Calculated properties

r2SCAN+U+rVV10 gives CsMo2Br6Cl (I41/amd) a spin polarisation of a current along its best direction of 0.0 %, a largest altermagnetic splitting of 0.00 eV, a mean altermagnetic splitting of 0.000 eV and a lead of the best altermagnetic order over the best other of -1.4 meV per magnetic atom.

r2SCAN meta-GGA gives LiRe2O6 (P4_2/mnm, tetragonal) a spin polarisation of a current along its best direction of 0.0 %, a largest altermagnetic splitting of 0.00 eV and a mean altermagnetic splitting of 0.000 eV.